Computed values

With r²SCAN, we obtain for the Ti4SnS8 (0001) surface in R-3m (outermost layer half a plane of Sn, subsurface 4 S) a vacuum work function of 4.30 eV.